Calculated properties

Task: estimate the r²SCAN+rVV10 result for the (110) surface of chalcopyrite LiInSe2 (I-42d).
Answer: surface energy per unit area 0.56 J m-2

Task: estimate the r²SCAN result for OsAl2 (I4/mmm).
Answer: calculated bandgap energy 0.46 eV

Task: estimate the r²SCAN, harmonic result for Bi6NbO12 (R-3).
Answer: r2SCAN wavenumber of the lowest Γ-point optical phonon (negative when imaginary) 67 cm⁻¹, frequency of the top phonon branch at Γ at the r2SCAN level, ignoring LO-TO splitting 743 cm⁻¹, lowest cell-doubling phonon frequency (r2SCAN, negative if imaginary) -27 cm⁻¹, max. imag. phonon freq. (r2SCAN, listed as negative, 0 if none) -27 cm⁻¹ and max. phonon freq. (r2SCAN) 743 cm⁻¹

Task: estimate the PBEsol+DMFT at 600 K with a fixed double counting result for Fe₂Si (P3̄m1, #164).
Answer: magnetic-ion contribution to the states at the poorer edge of the DMFT gap (0 if there is no gap or a wide band sets it) 0.00 % and average long-lived magnetic moment of the Fe atoms from DMFT 0.81 μ_B

Task: estimate the r²SCAN+U result for SrV₄O₁₀ (P1̄, #2) (remark: the magnetic order is undecided).
Answer: total magnetic moment per atom 0.13 Bohr magnetons per atom

Task: estimate the r²SCAN result for the (101̄) Fe₇Al₁₂ surface (P1̄, #2).
Answer: surface energy per unit area 1.74 J m-2

Q: What does HSE give for PbSnTe₂ (P4/mmm, #123) (remark: without spin-orbit coupling)?
A: The calculated bandgap energy is 0.28 eV.

Task: estimate the the RPA on the bulk modulus (on r²SCAN's orbitals) result for ilmenite-type ZnTiO₃.
Answer: bulk modulus in the random-phase approximation 184 GPa

Q: What does r²SCAN give for RuSe2 (Pa-3)?
A: The D_calc is 8.08 g/cm3, the decomposition energy ΔEd (compound minus competing phases) is -186 meV atom⁻¹ and the cohesive energy per atom is 4.31 eV per atom.
As measured, RuSe2 (Pa-3) has a density of 8.25 g/cm³ (pyrite) and a cohesive energy of 4.59 eV per atom (heats of formation).

Q: What does r²SCAN give for CaP (P6̄2m, #189)?
A: The shear modulus is 36 GPa and the tensile modulus is 90 GPa.

Q: What does HSE give for ScInTe3 (Cmc21)?
A: The calculated bandgap energy is 1.06 eV.

Task: estimate the r²SCAN result for gamma2-Mn₅Al₈ (R3m, #160).
Answer: formation enthalpy -0.18 eV per atom
When Mn5Al8 (R3m) is measured, the formation enthalpy is -0.136 eV/atom (298 K).

Q: What does r²SCAN+U give for Fe₂O₃ (Ia3̄, #206)?
A: The bulk modulus B0 is 202 GPa.
Experimentally, Fe2O3 (hematite, R-3c) has a bulk modulus of 207 GPa.

Q: What does r²SCAN give for the (212) surface of CoAlGe (Pnma)?
A: The work function is 4.58 eV.

Q: What does r²SCAN give for La₂GdO₃ (Immm, #71)?
A: The largest site-resolved magnetic moment is 6.90 μ_B, the saturation magnetization is 0.00 T, the magnitude of the spin polarization at the Fermi level is 0.00 % and the energy by which FM order is favored over the best competing order is -13 meV per magnetic atom.

Task: estimate the r²SCAN+rVV10 result for the (101̄7) LiGe₃SbTe₅ surface (R3m, #160) (remark: perhaps lowered by a distortion).
Answer: surface energy per unit area 0.39 J m-2

Task: estimate the r²SCAN, harmonic result for Mn₂Co₃Si (P3̄m1, #164).
Answer: r2SCAN wavenumber of the lowest Γ-point optical phonon (negative when imaginary) 217 cm⁻¹, frequency of the top phonon branch at Γ at the r2SCAN level, ignoring LO-TO splitting 317 cm⁻¹, lowest cell-doubling phonon frequency (r2SCAN, negative if imaginary) 113 cm⁻¹, max. imag. phonon freq. (r2SCAN, listed as negative, 0 if none) 0 cm⁻¹, max. phonon freq. (r2SCAN) 362 cm⁻¹ and phonon DOS centroid (r2SCAN) 254 cm⁻¹

Q: What does r²SCAN give for the (100) TlCu₂Se₂S surface (Cmc2₁, #36)?
A: The work function is 5.61 eV.

Q: What does r²SCAN give for the (001) La₃Pd₂Ge₂ surface (Immm, #71)?
A: The work function is 2.52 eV.

Task: estimate the vdW-DF3-opt2 result for WSeS (P6̄m2, #187).
Answer: V/N 19.1 Å3/atom

Task: estimate the r²SCAN result for Ni₂ScSbO₆ (R3, #146).
Answer: bulk modulus B0 192 GPa

Q: What does r²SCAN+rVV10 give for Rb₂SiI₆ (Fm3̄m, #225)?
A: The bulk modulus B0 is 15 GPa.

Task: estimate the r²SCAN result for Li2Ga7 (Cm).
Answer: D_calc 4.92 g/cm3, decomposition energy ΔEd (compound minus competing phases) -28 meV atom⁻¹ and cohesive energy per atom 2.79 eV per atom

Q: What does r²SCAN give for the (401) surface plane of downeyite (SeO₂) (remark: perhaps lowered by a distortion)?
A: The surface energy per unit area is 0.32 J m-2.

Task: estimate the HSE result for Ag₄TeSe₂ (C2/m, #12).
Answer: calculated bandgap energy 0.49 eV

Task: estimate the r²SCAN result for Co₄SnS₈ (F4̄3m, #216).
Answer: bulk modulus B0 82 GPa

Task: estimate the HSE result for K₂Ti₄O₉ (C2/m, #12).
Answer: formation enthalpy -2.98 eV per atom

Q: What does r²SCAN give for MnPd₃O₈ (P2/m, #10)?
A: The V/N is 10.1 Å3/atom.

Q: What does r²SCAN give for Y₃HfN₄ (Cmmm, #65)?
A: The V/N is 13.7 Å3/atom.

Task: estimate the HSE result for ordered Sr₀.₅Ca₀.₅S (P4/mmm, #123).
Answer: calculated lowest direct bandgap 3.44 eV and calculated fundamental gap including spin–orbit effects 3.40 eV

Q: What does G0W0@r²SCAN give for NaGeSbTe₃ (P3m1, #156)?
A: The calculated direct–fundamental quasiparticle gap difference (G₀W₀, electron–hole interaction neglected) is 0.16 eV.

Q: What does HSE06+D3 give for BSe₂ (P2₁/c, #14)?
A: The calculated lowest direct bandgap is 2.66 eV, the D_calc is 4.11 g/cm3 and the decomposition energy ΔEd (compound minus competing phases) is 31 meV atom⁻¹.